Relaxed structures from a DFT study of these cases:
- an O vacancy with added F near the interface of Al-doped HfO2/SiO2 on Si(001)
- an O vacancy near the interface of Al-doped HfO2/SiO2 on Si(001)

They can include metastable forms and reference structures, such as a clean host or a free molecule. Learned potentials proposed many of the starting structures, and made any amorphous part.

A periodic cell (Al4FH4Hf30O129Si122, charge +1), relaxed in r2SCAN:
290
Lattice="10.8885 0 0 0 10.8885 0 1.0586 -0.7859 38.2747" pbc="T T T"
O 2.994 2.765 0.121
Si 9.406 9.159 0.297
Si 1.964 1.528 0.387
Si 6.46 0.735 0.547
Si 9.966 4.214 0.459
Si 1.224 6.472 0.531
Si 7.255 6.889 0.528
Si 4.819 9.898 0.63
Si 4.107 3.821 0.662
Si 0.237 2.576 1.669
Si 8.319 10.744 1.691
Si 5.648 2.547 1.845
Si 8.411 5.328 1.823
Si 2.877 5.395 1.842
Si 0.105 8.096 1.751
Si 5.696 8.086 1.818
Si 2.997 10.813 1.769
Si 9.728 1.233 3.03
Si 7.033 3.949 3.134
Si 4.286 6.742 3.146
Si 1.565 9.433 3.057
Si 4.268 1.257 3.248
Si 1.546 3.943 3.152
Si 9.714 6.722 3.203
Si 7.063 9.395 3.208
Si 0.208 10.787 4.435
Si 8.406 2.595 4.471
Si 0.204 5.328 4.511
Si 5.656 5.336 4.474
Si 2.912 8.093 4.487
Si 5.664 10.765 4.542
Si 2.907 2.628 4.558
Si 8.378 8.047 4.587
Si 1.541 1.242 5.872
Si 7.037 1.258 5.862
Si 4.305 3.992 5.863
Si 9.731 3.966 5.872
Si 1.577 6.7 5.854
Si 6.993 6.675 5.899
Si 4.276 9.418 5.89
Si 9.771 9.433 5.859
Si 2.915 -0.103 7.248
Si 8.397 -0.107 7.21
Si 0.201 2.61 7.24
Si 5.663 2.621 7.218
Si 2.951 5.351 7.213
Si 5.632 8.045 7.25
Si 0.216 8.058 7.222
Si 8.368 5.318 7.253
Si 9.73 1.24 8.596
Si 4.303 1.264 8.597
Si 1.598 3.982 8.568
Si 7.003 3.96 8.617
Si 4.278 6.686 8.618
Si 9.738 6.707 8.601
Si 1.554 9.41 8.606
Si 7.03 9.425 8.569
Si 5.687 -0.104 9.943
Si 11.143 5.348 9.928
Si 11.069 -0.125 9.968
Si 2.94 2.63 9.959
Si 8.362 2.576 9.955
Si 5.645 5.329 9.976
Si 2.914 8.054 9.96
Si 8.362 8.075 9.965
Si 9.775 3.951 11.22
Si 1.571 1.236 11.287
Si 6.989 6.72 11.325
Si 4.315 9.408 11.267
Si 7.032 1.224 11.373
Si 4.298 3.974 11.359
Si 1.574 6.708 11.355
Si 9.695 9.434 11.373
Si 8.443 5.328 12.538
Si 2.982 -0.112 12.604
Si 11.077 2.59 12.622
Si 5.674 2.6 12.71
Si 2.966 5.372 12.724
Si 5.59 8.071 12.717
Si 11.071 8.071 12.705
Si 8.336 -0.137 12.823
Si 1.556 3.974 13.946
Si 7.093 4.026 13.933
Si 4.304 1.22 14.047
Si 9.683 6.684 14.012
Si 1.631 9.423 13.976
Si 9.742 1.28 14.111
Si 4.285 6.702 14.197
Si 6.907 9.383 14.191
Si 0.625 0.209 15.239
Si 6.212 5.757 15.225
Si 2.759 2.475 15.261
Si 10.883 5.106 15.259
Si 7.861 7.518 15.253
Si 8.621 2.958 15.359
Si 3.017 8.26 15.5
Si 5.243 10.499 15.516
O 1.654 1.362 15.769
O 9.771 4.036 15.796
O 4.126 9.376 15.97
H 3.366 3.105 16.459
O 0.704 5.653 16.619
O 6.09 5.061 16.721
H 8.241 7.78 16.668
O 11.171 10.342 16.654
O 7.946 2.542 16.799
O 5.656 0.321 16.935
O 2.237 7.742 16.874
Si 1.174 6.783 17.647
Si 10.61 -0.03 18.049
O 9.998 1.451 17.998
Si 8.483 1.991 18.217
Si 5.587 5.311 18.215
O 10.744 7.553 18.215
O 3.999 5.047 18.254
O 9.43 9.804 18.418
Si 6.109 0.065 18.466
O 5.892 6.828 18.63
O 7.52 0.808 18.707
O 6.309 9.371 18.689
O 1.77 6.084 18.984
Si 9.677 8.366 19.078
O 0.818 -0.158 19.28
O 6.222 4.274 19.281
O 8.263 7.684 19.343
O 8.506 3.055 19.442
Si 6.64 7.987 19.441
Si 2.994 5.17 19.498
O 5.129 0.692 19.603
O 2.537 3.658 19.952
Si 7.404 3.88 20.289
O 10.392 8.774 20.569
Si 11.082 10.35 20.715
O 8.176 5.226 20.784
O 3.666 5.832 20.818
O 9.741 0.412 20.87
O 6.198 8.008 20.98
F 1.077 2.1 21.428
Si 2.287 3.122 21.446
Hf 5.099 0.9 21.55
O 7.112 -0.379 21.593
O 6.777 3.067 21.575
Si 8.584 0.208 21.953
O 1.019 10.12 22.05
O 3.567 2.349 22.122
Si 8.734 5.901 22.12
O 3.974 10.375 22.117
O 10.398 5.947 22.222
O 1.675 7.681 22.184
O 8.503 7.518 22.259
Al 7.093 8.713 22.272
O 1.796 4.386 22.362
Hf 3.017 6.398 22.583
Hf 10.637 8.18 22.706
O 8.43 1.435 22.994
O 9.184 9.894 22.977
O 8.149 5.017 23.348
Al 11.405 5.07 23.425
O 4.06 7.815 23.436
Hf 2.763 9.546 23.432
O 5.644 1.44 23.499
Hf 7.049 2.917 23.641
O 6.601 8.906 23.917
O 1.813 5.974 24.288
O 0.858 8.985 24.302
O 5.24 3.782 24.404
O 2.678 0.492 24.506
Hf 3.914 2.124 24.461
O 10.017 7.11 24.488
O 10.696 1.161 24.553
Hf 9.098 0.177 24.714
O 10.439 4.301 24.674
O 2.335 3.416 24.928
Hf 5.412 8.084 25.201
O 7.594 3.861 25.439
Hf 8.7 5.68 25.357
O 6.856 6.414 25.356
O 3.833 9.389 25.364
O 7.795 1.404 25.501
Hf 11.397 2.655 25.565
O 4.252 6.331 25.774
Hf 10.984 8.227 25.976
Hf 5.702 4.826 26.147
Hf 2.508 5.235 26.081
O 9.471 9.634 26.087
O 4.349 1.469 26.349
Hf 2.912 -0.109 26.598
O 1.579 1.506 26.826
O 3.933 4.112 27.007
O 1.248 6.743 27.014
Hf 8.181 2.594 27.092
O 0.973 4.23 27.141
O 9.489 7.146 27.06
O 6.376 8.617 27.057
O 1.449 9.336 27.109
O 10.145 2.288 27.24
O 8.822 4.661 27.309
O 6.273 3.293 27.564
O 6.167 5.887 27.924
Hf 8.45 9.191 27.867
Hf 10.498 5.57 28.124
O 7.945 0.25 28.155
O 3.849 9.037 28.174
Hf 4.421 2.44 28.266
O 3.061 0.785 28.547
Hf 1.026 2.477 28.578
Hf 2.023 8.007 28.629
Hf 5.595 7.697 28.723
O 3.542 6.583 28.959
O 10.101 9.412 29.028
O 2.753 3.313 29.219
O 7.979 2.801 29.345
Hf 7.034 4.692 29.263
O 7.599 8.163 29.34
O 5.431 0.891 29.352
O 10.901 4.044 29.524
O 11.509 6.662 29.594
Hf 3.863 -0.556 29.833
O 5.211 3.864 29.842
O 8.911 5.707 29.804
Hf 7.406 1.006 29.902
O 1.872 9.444 30.064
O 11.629 1.336 30.243
Hf 3.582 5.015 30.203
O 6.427 6.273 30.499
O 5.044 8.68 30.453
Hf 10.819 -0.616 30.654
Al 8.07 7.055 30.768
O 8.897 0.098 30.959
Hf 10.91 5.32 31.121
O 1.956 4.908 31.419
O 3.811 -0.017 31.704
O 6.567 0.385 31.729
O 4.018 6.171 31.772
Al 1.158 2.041 31.871
O 7.461 8.239 31.995
O 9.424 6.566 32.091
O 10.026 9.119 32.228
O 10.869 3.387 32.271
Hf 5.415 7.629 32.262
O 11.779 7.063 32.519
Si 5.147 0.079 32.568
O 11.393 0.523 32.578
O 2.683 2.437 32.589
Hf 7.908 10.043 32.71
Si 10.331 7.67 32.932
O 7.207 3.448 33.102
O 5.672 9.549 33.15
Hf 2.544 6.038 33.236
O 6.213 6.065 33.242
O 3.523 8.014 33.349
O 5.082 1.428 33.421
O 9.098 1.365 33.495
O 4.597 3.953 33.473
Si 3.875 2.493 33.667
Si 6.12 4.551 33.738
Si 10.93 3.655 33.947
Si 10.621 0.86 33.976
Si 8.244 2.691 34.13
O 1.022 4.88 34.104
O 9.392 3.806 34.456
O 10.081 7.94 34.52
O 7.585 -0.489 34.642
O 3.458 -0.435 34.635
O 11.368 2.184 34.551
Si 3.18 8.867 34.707
O 1.593 8.633 34.943
O 10.59 -0.386 34.974
O 3.412 5.871 34.999
O 3.468 2.115 35.201
O 6.533 4.525 35.282
O 7.487 2.023 35.374
Si 10.988 8.98 35.444
Si 7.056 0.506 35.819
Si 3.852 0.644 35.821
O 4.004 8.221 35.931
O 5.446 0.476 36.099
Si 3.874 6.643 36.329
Si 6.347 4.935 36.816
O 5.287 6.144 36.916
O 10.866 8.872 37.034
O 2.89 0.247 37.076
O 7.82 0.207 37.21
O 7.743 5.42 37.433
H 10.377 2.877 37.513
O 2.786 6.509 37.496
H 5.612 8.801 37.484
O 5.838 3.623 37.579
O 1.252 4.543 38.241
O 9.382 7.203 38.241

A periodic cell (Al4FH4Hf30O129Si122, charge +1), relaxed in r2SCAN:
290
Lattice="10.8885 0 0 0 10.8885 0 1.0586 -0.7859 38.2747" pbc="T T T"
O 2.998 2.773 0.123
Si 9.412 9.165 0.296
Si 1.97 1.534 0.385
Si 9.967 4.22 0.465
Si 1.228 6.477 0.531
Si 7.26 6.896 0.531
Si 6.466 0.741 0.551
Si 4.823 9.905 0.635
Si 4.113 3.826 0.664
Si 0.239 2.58 1.671
Si 8.323 10.748 1.694
Si 8.412 5.335 1.83
Si 2.88 5.401 1.844
Si 0.109 8.101 1.752
Si 5.698 8.092 1.821
Si 2.998 10.82 1.773
Si 5.651 2.552 1.851
Si 9.729 1.239 3.035
Si 7.032 3.956 3.141
Si 1.565 9.44 3.062
Si 1.547 3.948 3.155
Si 4.285 6.749 3.151
Si 9.716 6.73 3.208
Si 7.064 9.401 3.213
Si 4.267 1.264 3.253
Si 0.205 10.792 4.444
Si 8.405 2.6 4.478
Si 0.203 5.333 4.517
Si 5.653 5.342 4.482
Si 2.909 8.098 4.493
Si 5.662 10.77 4.547
Si 2.904 2.634 4.564
Si 8.376 8.053 4.593
Si 1.537 1.249 5.88
Si 7.032 1.264 5.869
Si 4.3 3.998 5.872
Si 9.728 3.973 5.88
Si 1.574 6.705 5.861
Si 6.989 6.682 5.907
Si 4.273 9.424 5.897
Si 9.765 9.438 5.868
Si 8.388 -0.102 7.221
Si 5.657 2.625 7.227
Si 2.944 5.356 7.223
Si 0.209 8.06 7.23
Si 2.909 -0.099 7.257
Si 11.083 2.615 7.251
Si 8.362 5.323 7.261
Si 5.626 8.051 7.26
Si 9.721 1.245 8.607
Si 4.295 1.27 8.607
Si 1.588 3.99 8.581
Si 6.997 3.965 8.625
Si 4.272 6.691 8.629
Si 9.73 6.711 8.613
Si 1.544 9.414 8.613
Si 7.02 9.432 8.584
Si 11.129 5.35 9.947
Si 5.674 -0.097 9.959
Si 11.058 -0.125 9.977
Si 2.93 2.634 9.97
Si 8.353 2.582 9.968
Si 5.64 5.334 9.988
Si 2.901 8.056 9.968
Si 8.353 8.08 9.978
Si 9.759 3.952 11.245
Si 1.554 1.241 11.293
Si 6.984 6.723 11.342
Si 4.293 9.414 11.276
Si 7.024 1.231 11.388
Si 4.29 3.979 11.368
Si 1.559 6.716 11.37
Si 9.684 9.438 11.389
Si 2.954 -0.107 12.613
Si 11.059 2.579 12.642
Si 8.435 5.334 12.57
Si 5.665 2.609 12.725
Si 2.951 5.372 12.731
Si 5.574 8.077 12.718
Si 11.055 8.075 12.729
Si 8.328 -0.129 12.84
Si 4.284 1.222 14.042
Si 1.544 3.966 13.951
Si 7.078 4.034 13.964
Si 1.597 9.445 14.001
Si 9.682 6.684 14.054
Si 9.733 1.274 14.151
Si 4.265 6.71 14.195
Si 6.89 9.387 14.189
Si 6.183 5.773 15.241
Si 0.603 0.205 15.322
Si 2.747 2.47 15.267
Si 10.894 5.092 15.292
Si 7.84 7.527 15.263
Si 8.613 2.962 15.383
Si 2.997 8.276 15.489
Si 5.224 10.507 15.506
O 1.646 1.368 15.801
O 9.767 4.036 15.828
O 4.113 9.38 15.966
H 3.371 3.107 16.453
O 0.777 5.59 16.648
O 6.017 5.104 16.75
H 8.194 7.816 16.674
O 11.174 10.358 16.75
O 7.929 2.542 16.817
O 5.625 0.348 16.918
O 2.2 7.765 16.855
Si 1.127 6.817 17.622
O 9.967 1.44 18.054
O 10.639 7.515 18.088
Si 10.611 -0.036 18.164
Si 8.45 1.969 18.232
Si 5.49 5.292 18.239
O 3.904 4.942 18.265
Si 6.063 0.068 18.449
O 9.456 9.791 18.54
O 7.499 0.763 18.69
O 5.679 6.808 18.722
O 6.174 9.363 18.662
O 1.773 6.202 19.009
Si 9.617 8.285 19.08
O 8.134 7.65 19.167
O 0.864 -0.025 19.346
O 6.124 4.237 19.284
Si 2.792 5.038 19.391
Si 6.549 7.984 19.408
O 8.429 3.044 19.453
O 5.112 0.749 19.582
O 2.148 3.593 19.849
Si 7.318 3.86 20.291
O 10.251 8.38 20.56
O 8.015 5.236 20.796
Si 11.416 0.248 20.901
O 9.793 0.527 20.913
O 3.455 5.197 20.98
O 6.167 8.032 20.968
F 1.165 1.653 21.349
Si 2.598 3.648 21.421
O 7.14 -0.364 21.543
Hf 5.112 1.043 21.514
O 6.703 3.005 21.564
Si 8.604 0.216 21.928
O 3.643 2.571 22.029
O 1.017 10.068 21.993
O 3.931 -0.336 22.113
Si 8.665 5.882 22.113
O 10.311 5.902 22.124
O 1.65 7.534 22.074
Al 7.076 8.737 22.254
O 8.41 7.483 22.352
O 1.623 4.36 22.483
Hf 10.62 8.216 22.451
Hf 2.974 6.395 22.685
O 9.196 9.898 22.941
O 8.424 1.427 22.997
O 8.141 4.944 23.344
O 4.019 7.872 23.399
Hf 2.78 9.637 23.436
O 5.64 1.459 23.507
Al 11.253 5.278 23.521
Hf 7.081 2.912 23.663
O 6.571 8.957 23.898
O 0.92 8.954 24.22
O 1.859 6.004 24.333
O 5.271 3.793 24.424
O 10.216 6.886 24.423
O 2.679 0.536 24.527
O 10.72 1.154 24.527
Hf 3.958 2.138 24.51
Hf 9.12 0.166 24.686
O 10.431 4.282 24.736
O 2.397 3.435 24.976
Hf 5.435 8.11 25.204
O 6.891 6.425 25.339
Hf 8.73 5.655 25.372
O 3.87 9.433 25.356
O 7.823 1.399 25.49
Hf 11.442 2.651 25.53
O 7.619 3.854 25.463
O 4.286 6.34 25.748
Hf 11.053 8.184 25.868
O 9.509 9.574 26.015
Hf 2.554 5.225 26.119
Hf 5.743 4.845 26.151
O 4.378 1.485 26.37
Hf 2.926 -0.111 26.621
O 1.593 1.494 26.829
O 3.984 4.14 27.049
O 1.276 6.736 27.006
O 9.521 7.115 26.982
O 6.399 8.625 27.038
Hf 8.213 2.574 27.096
O 1.469 9.316 27.063
O 10.178 2.297 27.213
O 1.01 4.225 27.153
O 8.82 4.656 27.35
O 6.307 3.297 27.573
Hf 8.517 9.186 27.834
O 6.2 5.9 27.922
O 7.996 0.244 28.129
Hf 10.525 5.567 28.111
O 3.862 9.053 28.158
Hf 4.461 2.451 28.29
O 3.085 0.794 28.556
Hf 1.053 2.482 28.569
Hf 2.034 8.011 28.605
Hf 5.633 7.708 28.712
O 3.561 6.595 28.941
O 10.142 9.412 29.008
O 2.78 3.314 29.227
Hf 7.082 4.693 29.247
O 5.464 0.882 29.346
O 8.007 2.784 29.349
O 7.643 8.17 29.31
O 10.921 4.045 29.52
O 11.527 6.666 29.578
Hf 3.882 -0.558 29.831
O 5.245 3.875 29.841
O 8.942 5.715 29.8
Hf 7.439 0.987 29.888
O 1.894 9.447 30.052
O 11.65 1.338 30.236
Hf 3.611 5.027 30.19
O 5.075 8.687 30.439
O 6.459 6.288 30.482
Hf 10.85 -0.613 30.648
Al 8.101 7.066 30.754
O 8.926 0.088 30.949
Hf 10.936 5.324 31.111
O 1.984 4.919 31.407
O 3.841 -0.016 31.701
O 6.6 0.393 31.726
O 4.046 6.18 31.76
Al 1.182 2.046 31.861
O 7.49 8.248 31.98
O 9.453 6.573 32.084
O 10.057 9.124 32.223
O 10.895 3.392 32.263
Hf 5.445 7.632 32.252
O 0.919 7.069 32.513
Si 5.178 0.085 32.562
O 11.418 0.527 32.57
O 2.708 2.439 32.58
Hf 7.936 10.048 32.711
Si 10.359 7.673 32.927
O 7.229 3.453 33.104
O 5.703 9.553 33.141
Hf 2.572 6.043 33.228
O 6.237 6.069 33.235
O 3.551 8.018 33.346
O 5.108 1.434 33.414
O 9.121 1.366 33.488
O 4.618 3.959 33.465
Si 3.897 2.497 33.659
Si 6.141 4.556 33.736
Si 10.956 3.659 33.94
Si 10.646 0.863 33.969
Si 8.269 2.693 34.126
O 1.048 4.883 34.094
O 9.418 3.808 34.449
O 11.393 2.187 34.543
O 10.105 7.942 34.514
O 7.606 -0.484 34.642
O 3.485 -0.434 34.633
Si 3.203 8.87 34.704
O 1.614 8.639 34.939
O 10.613 -0.383 34.968
O 3.433 5.874 34.994
O 3.488 2.118 35.192
O 6.543 4.532 35.283
O 7.515 2.028 35.373
Si 11.009 8.983 35.441
Si 7.077 0.512 35.82
Si 3.871 0.649 35.818
O 4.02 8.222 35.933
O 5.465 0.486 36.096
Si 3.885 6.643 36.33
Si 6.356 4.937 36.818
O 5.295 6.144 36.922
O 10.879 8.873 37.031
O 2.907 0.254 37.072
O 7.832 0.212 37.214
O 7.751 5.423 37.436
H 10.376 2.884 37.519
O 2.789 6.507 37.49
H 5.616 8.809 37.488
O 5.848 3.624 37.581
O 1.252 4.548 38.244
O 9.385 7.211 38.242

A periodic cell (Al4FH4Hf30O129Si122, net moment 1 μB), relaxed in r2SCAN:
290
Lattice="10.8885 0 0 0 10.8885 0 1.0586 -0.7859 38.2747" pbc="T T T"
O 2.991 2.785 0.124
Si 9.403 9.187 0.308
Si 1.962 1.552 0.417
Si 9.965 4.244 0.477
Si 1.226 6.493 0.544
Si 6.465 0.762 0.588
Si 7.263 6.916 0.557
Si 4.105 3.84 0.67
Si 4.823 9.931 0.654
Si 0.236 2.607 1.684
Si 8.327 10.77 1.709
Si 2.88 5.421 1.848
Si 8.42 5.361 1.846
Si 0.11 8.127 1.752
Si 5.7 8.116 1.83
Si 3.001 10.846 1.792
Si 5.648 2.581 1.862
Si 9.731 1.265 3.041
Si 7.033 3.986 3.145
Si 4.286 6.773 3.15
Si 1.564 9.466 3.064
Si 1.549 3.975 3.16
Si 9.724 6.76 3.214
Si 7.068 9.425 3.22
Si 4.271 1.294 3.265
Si 0.21 -0.067 4.439
Si 5.671 -0.087 4.54
Si 8.409 2.631 4.47
Si 0.213 5.365 4.511
Si 5.658 5.376 4.476
Si 2.914 8.127 4.482
Si 2.907 2.666 4.562
Si 8.385 8.082 4.589
Si 1.584 6.738 5.847
Si 1.542 1.279 5.871
Si 7.038 1.298 5.856
Si 4.306 4.034 5.86
Si 9.735 4.006 5.865
Si 6.997 6.715 5.896
Si 4.279 9.455 5.88
Si 9.771 9.472 5.859
Si 2.92 -0.067 7.229
Si 8.398 -0.059 7.196
Si 0.203 2.651 7.227
Si 5.667 2.663 7.2
Si 2.956 5.398 7.2
Si 8.374 5.359 7.235
Si 0.222 8.094 7.204
Si 5.636 8.09 7.234
Si 1.599 4.031 8.546
Si 7.026 9.48 8.549
Si 4.304 1.307 8.57
Si 9.731 1.284 8.582
Si 7.009 4.005 8.591
Si 4.289 6.73 8.6
Si 9.748 6.745 8.581
Si 1.558 9.446 8.58
Si 11.08 -0.085 9.927
Si 5.685 -0.044 9.917
Si 8.365 2.63 9.926
Si 2.941 2.675 9.915
Si 5.659 5.374 9.941
Si 11.146 5.387 9.908
Si 2.918 8.095 9.926
Si 8.371 8.128 9.912
Si 1.566 1.29 11.238
Si 9.776 3.992 11.205
Si 4.298 9.472 11.225
Si 7.028 1.295 11.342
Si 4.304 4.012 11.309
Si 1.589 6.745 11.325
Si 7.011 6.778 11.266
Si 9.703 9.479 11.323
Si 8.458 5.405 12.49
Si 2.97 -0.033 12.553
Si 11.073 2.609 12.588
Si 5.607 8.126 12.611
Si 11.081 8.114 12.646
Si 8.352 -0.069 12.744
Si 5.669 2.67 12.686
Si 2.975 5.386 12.674
Si 1.568 3.973 13.905
Si 7.085 4.136 13.883
Si 1.607 9.499 13.909
Si 4.293 1.276 14.016
Si 9.734 6.723 13.979
Si 9.729 1.313 14.095
Si 4.333 6.739 14.074
Si 6.925 9.454 14.057
Si 7.918 7.644 15.136
Si 10.918 5.109 15.22
Si 6.274 5.918 15.168
Si 0.58 0.21 15.261
Si 2.721 2.468 15.262
Si 8.6 3.045 15.261
Si 3.068 8.309 15.282
Si 5.276 10.525 15.398
O 1.614 1.357 15.814
O 9.786 4.058 15.775
O 4.167 9.392 15.819
H 3.318 3.108 16.463
H 8.253 7.966 16.548
O 7.784 2.689 16.648
O 0.819 5.595 16.577
O 2.288 7.787 16.636
O 11.092 10.361 16.738
O 6.215 5.45 16.754
O 5.679 0.241 16.861
Si 1.26 6.863 17.448
O 9.409 1.137 17.846
O 10.782 7.673 17.837
Si 10.581 0.112 18.081
Si 8.16 2.14 18.103
Si 5.693 5.692 18.237
O 4.154 5.204 18.258
Si 5.913 0.149 18.453
O 5.792 7.236 18.717
O 6.923 1.381 18.767
O 6.708 9.665 18.799
O 1.916 6.407 18.858
O 8.361 7.691 19.017
Si 9.908 8.049 19.112
O 8.58 3.247 19.211
O 9.995 9.769 19.194
O 0.652 0.619 19.325
O 6.52 4.827 19.311
O 4.644 0.319 19.432
Si 3.035 5.377 19.393
Si 6.859 8.204 19.439
O 2.316 3.939 19.686
Si 7.656 4.14 20.194
Si 10.659 -0.091 20.506
O 10.555 7.58 20.486
O 8.682 5.263 20.811
O 3.747 5.885 20.768
O 9.381 0.821 20.897
Si 2.162 3.207 21.105
O 6.73 8.182 21.051
O 6.656 0.323 21.309
F 0.718 2.539 21.275
Hf 4.662 0.678 21.389
O 3.279 2.129 21.418
O 6.916 3.352 21.417
O 11.296 9.922 21.655
Si 8.12 0.483 21.863
O 3.786 10.077 22.245
O 2.098 4.373 22.258
Si 9.108 5.695 22.291
O 2.092 7.652 22.298
Hf 11.031 8.017 22.339
Al 7.535 8.478 22.532
O 8.595 9.925 22.536
Hf 3.28 6.158 22.641
O 10.703 5.672 22.683
O 8.891 7.302 22.666
O 8.054 1.417 23.204
O 5.18 1.618 23.343
O 8.191 4.8 23.289
Hf 6.729 3.019 23.368
Al 0.908 4.455 23.645
O 4.378 7.522 23.606
Hf 2.973 9.22 23.76
O 6.937 8.88 24.147
O 5.066 3.949 24.276
O 0.861 8.676 24.261
O 2.047 5.675 24.382
O 1.934 3.004 24.474
Hf 8.525 -0.278 24.639
O 10.302 0.563 24.586
O 10.389 3.779 24.58
O 2.744 0.266 24.681
Hf 3.788 2.138 24.774
Hf 8.768 5.043 25.282
O 6.954 6.137 25.329
Hf 11.186 2.058 25.416
O 7.449 3.396 25.36
Hf 5.644 7.854 25.354
O 4.01 9.162 25.533
O 10.215 6.313 25.693
O 7.577 0.821 25.859
O 9.273 9.319 26.016
O 4.349 6.266 26.064
Hf 10.97 8.17 26.078
Hf 5.726 4.671 26.157
Hf 2.538 5.285 26.249
O 4.454 1.247 26.483
O 3.844 3.712 26.588
Hf 3.004 -0.266 26.746
O 1.634 1.455 26.797
O 0.969 4.243 27.113
O 1.455 6.789 27.098
O 6.432 8.497 27.138
Hf 8.06 2.192 27.197
O 10.077 2.176 27.171
O 1.431 9.302 27.163
O 8.708 4.591 27.335
O 6.25 3.199 27.603
O 9.851 7.598 27.821
O 6.141 5.803 27.93
Hf 10.426 5.626 28.022
Hf 8.587 9.204 28.02
O 7.904 0.325 28.339
Hf 4.423 2.34 28.343
O 3.85 9.041 28.259
Hf 0.992 2.565 28.482
O 3.053 0.74 28.632
Hf 2.04 7.966 28.727
Hf 5.633 7.626 28.807
O 3.587 6.541 29.024
O 2.776 3.379 29.093
O 10.141 9.902 29.059
Hf 7.093 4.651 29.238
O 7.969 2.773 29.434
O 7.62 8.216 29.441
O 5.4 0.886 29.504
O 10.857 4.072 29.46
O 11.595 6.604 29.628
O 8.896 5.701 29.809
O 5.221 3.82 29.859
Hf 3.855 -0.582 29.956
Hf 7.392 1.028 30.102
O 1.861 9.456 30.151
O 11.687 1.489 30.268
Hf 3.611 4.975 30.269
O 6.428 6.266 30.47
O 5.028 8.64 30.523
Hf 10.895 -0.45 30.736
Al 8.067 7.044 30.81
O 8.897 0.169 31.144
Hf 10.914 5.327 31.066
O 1.958 4.834 31.445
O 3.8 -0.088 31.837
O 6.54 0.283 31.849
O 4.022 6.143 31.831
Al 1.186 2.169 31.897
O 9.451 6.589 32.07
O 7.46 8.219 32.063
O 10.073 9.141 32.226
O 10.855 3.451 32.343
Hf 5.406 7.622 32.33
O 0.912 7.046 32.53
O 11.43 0.638 32.617
O 2.73 2.46 32.623
Si 5.131 0.007 32.712
Hf 7.953 10.007 32.788
Si 10.364 7.688 32.918
O 7.242 3.439 33.138
O 6.254 6.044 33.234
Hf 2.539 6.019 33.277
O 5.652 9.479 33.297
O 3.503 8.004 33.377
O 5.099 1.406 33.488
O 4.642 3.936 33.521
O 9.13 1.41 33.589
Si 3.905 2.489 33.718
Si 6.156 4.546 33.765
Si 10.659 0.923 34.027
Si 10.928 3.707 34.02
Si 8.265 2.716 34.205
O 1.041 4.908 34.2
O 9.394 3.849 34.544
O 10.088 7.97 34.505
O 11.391 2.242 34.624
O 7.602 -0.468 34.7
O 3.462 -0.432 34.674
Si 3.185 8.866 34.735
O 10.636 -0.363 34.974
O 3.46 5.87 35.016
O 1.601 8.625 34.978
O 3.474 2.117 35.245
O 6.579 4.558 35.305
O 7.474 2.05 35.428
Si 10.994 8.997 35.451
Si 7.061 0.527 35.87
Si 3.854 0.646 35.868
O 4.023 8.226 35.951
O 5.448 0.476 36.143
Si 3.898 6.648 36.35
Si 6.368 4.948 36.842
O 5.314 6.163 36.941
O 10.848 8.896 37.037
O 2.883 0.248 37.111
O 7.833 0.236 37.252
H 10.368 2.907 37.533
O 7.759 5.42 37.47
O 2.797 6.515 37.501
H 5.617 8.84 37.506
O 5.832 3.634 37.579
O 1.249 4.57 38.248
O 9.379 7.231 38.251
